Compound	System	Functional	Bader charge of Bi [e]	Hirshfeld moment of Bi [μB]	Net spin moment [μB]	Shortest Bi-C distance [Å]
single Bi atom on free-standing graphene with a four-atom hole made by removing one C and the three atoms bonded to it, whose 6 rim atoms each carry one H	at the relaxed adatom position	r2SCAN+rVV10	0.59	1.08	1	2.39